Simulation summary

1. F-terminated Si(100)-(2×1) (one F per dimer atom), surface Si atom (bonded to H and 3 Si; 1.5 Å below the adsorbate-free surface's top heavy atom) beside reacted trisilylamine (split into FH8NSi3 (with F from the slab, with no bond to the surface) and H (on Si)), coverage 0.85 per nm²: PBEsol ΔSCF on r²SCAN+rVV10 geometries (remark: its lab check passed, but had no case like this; other products may be lower) BE(Si 2p3/2) relative to E_vac of the surface prior to adsorption (single-line experimental calibration) 105.66 eV, Si 2p3/2 core-level shift with respect to the substrate line 0.03 eV
2. clean Mo(110) surface, Si atom (in BrSi; bonded to Br, and to 4 Mo of the surface) of reacted SiBr4 (split into BrSi (on Mo) and 3 × Br (on Mo)), coverage 0.89 per nm²: RPBE ΔSCF on r²SCAN+rVV10 geometries (remark: its lab check passed, but had no case like this; other products may be lower) Si 2p3/2 binding energy (referenced to the Fermi level, calibrated to one measured line) 99.10 eV